{"formula": "amorphous indium gallium oxide with an atomic In:Ga ratio of 1:5", "case": "O atom (bonded to 2 Ga; to 3 Ga without the defect; 2.50 Å from the defect) at an O vacancy (charge +2; the missing O was bonded to 2 In and 2 Ga; nearest metals Ga at 2.0 Å, In at 2.4 Å, In at 3.0 Å, Ga at 3.1 Å and In at 3.3 Å)", "xc": "HSE06 on r2SCAN geometries", "remark": "such values missed their lab check; a learned potential made the glass; includes a lasting rearrangement of the glass; the sign means little, as η is near 1", "quadrupole coupling C_Q of ¹⁷O [MHz]": 5.84}
{"formula": "one H2 molecule on free-standing pristine monolayer 1T-PtSe2", "xc": "rev-vdW-DF2 on r2SCAN+rVV10 geometries", "remark": "r2SCAN+rVV10 missed its lab check on the few such cases measured", "adsorption energy (in its physisorption well, negative if bound) [eV]": -0.037}
{"formula": "Ga-P bond breaking by HF(aq) in GaP modeled as a GaCl₂(H₂O)-PH₂ cluster", "case": "3 addl. explicit H2O, 1 M etchant, alt. path (not lowest found), ligand association at the metal first", "xc": "PBE0-D3(BJ)/SMD//B3LYP-D4", "remark": "this method missed its lab check; the metal has fewer neighbors than in many solids, so may react far more easily than its film; the metal may hold too few waters; ωB97M-V's barriers on metals are below measured ones", "Gibbs energy barrier at 25 °C (largest rise from the reactants or any minimum reached first) [kJ/mol]": 40.8}
{"formula": "SiIOH adsorbate on Ru/Si-terminated RuSi(110) in the CsCl structure", "xc": "rev-vdW-DF2", "shortest bond from adsorbate Si to surface Ru [Å]": 2.42, "shortest bond from adsorbate Si to surface Si [Å]": 2.90, "O-H bond length within the adsorbate [Å]": 0.97, "O-Si bond length within the adsorbate [Å]": 1.66, "Si-I bond length within the adsorbate [Å]": 2.54}
{"formula": "zincblende indium arsenide", "case": "Nb atom occupying an In lattice site (Nb_In)", "xc": "DD-RSH-CAM", "remark": "this method missed its lab check", "lowest stable charge [e]": 0.00}
{"formula": "Zn(C2H5)F adsorbed on Rh(111)", "xc": "rev-vdW-DF2", "remark": "this method missed its lab check; some starts fell apart, so it may be short-lived", "adsorption energy (negative if bound) [eV]": -1.29, "formation energy (against Zn(s), CH4(g), HF(g) and H2(g)) [eV]": 0.47}
{"formula": "bare Ir(111) facet", "case": "reaction TaCl5 → TaCl4* + Cl* (dissociative adsorption), surface supercell of 1.02 nm²", "xc": "RPBE//r2SCAN+rVV10", "remark": "not checked against measurements", "adsorption energy before reaction (negative if bound) [eV]": -0.02, "reaction energy (from the separated reactants to the product) [eV]": -0.11, "reaction energy (from the separated reactants to the product, at the best site found) [eV]": -0.21}
{"formula": "amorphous In-Ga-Zn oxide (In:Ga:Zn = 3:1:2)", "case": "O atom (bonded to 3 In and 1 Zn at 1.96 to 2.27 Å), defect-free, quenched sample 1", "xc": "LAK on r2SCAN geometries", "remark": "such values missed their lab check; a learned potential made the glass", "quadrupole coupling C_Q of ¹⁷O [MHz]": -1.06}
{"formula": "gas-phase reaction ZnHF → ZnH + F", "xc": "CCSD(T)//PBE0-D3(BJ)", "bond dissociation enthalpy at 298 K [kJ/mol]": 544.0}
{"formula": "gas-phase dissociative ionization e⁻ + HfEt(NMe2)3 → Hf(NMe2)3⁺ + C2H5 + 2 e⁻", "xc": "PBE0-D3(BJ)//ωB97X-D3(BJ)", "remark": "not checked against measurements", "thermochemical threshold energy at 0 K [eV]": 8.33}
{"formula": "amorphous indium zinc oxide with an atomic In:Zn ratio of 2:1", "case": "In atom (neighbours O at 2.13, 2.13, 2.17, 2.21, 2.23 and 2.45 Å; nearest metal In at 3.13 Å; 2.57 Å from the defect) at interstitial H (charge 0; as H on metal; nearest metals Zn at 1.8 Å, Zn at 1.9 Å, Zn at 2.4 Å, In at 2.6 Å and In at 2.9 Å)", "xc": "r2SCAN", "remark": "a learned potential made the glass; the structure isn't a minimum in HSE06; this method's Ga and In couplings were 30 to 70% too small in two measured radicals; the isotropic part lacks core polarization; this form is never the stable one in HSE06", "isotropic ¹¹⁵In hyperfine coupling [MHz]": -43.6, "principal ¹¹⁵In hyperfine value (smallest in size) [MHz]": -40.7, "principal ¹¹⁵In hyperfine value (middle in size) [MHz]": -44.1, "principal ¹¹⁵In hyperfine value (largest in size) [MHz]": -45.9}
{"formula": "Ru (0001), bare", "case": "(1-ethyl-1,4-cyclohexadiene)(ethylbenzene)ruthenium adsorbed on a full inhibitor layer of acetylacetone (enol) (bound by Hacac → C5H7O2* + ½ H2; 2.5 per nm²), less one molecule per cell,, supercell area of 1.57 nm²", "xc": "rev-vdW-DF2//r2SCAN+rVV10", "remark": "not checked against measurements", "molecular adsorption energy (negative if bound) [eV]": -1.02}